Calculated properties

According to DFT-HSE06, Ga substituting for Mo (site 2 of 2) in Mo3VSe8 (P-6m2) (1 in 9) (remark: doubtful: it includes the strain energy of another functional's geometry) has an energy of substitution of 4.4 eV. At the PET-MAD-S 1.6 (machine-learned potential) level, an antimony-for-selenium substitution (next to 4 Cu) in ordered Cu2Te0.5Se2.5 (Pmmn) (1 in 20) shows an energy of substitution of 1.1 eV.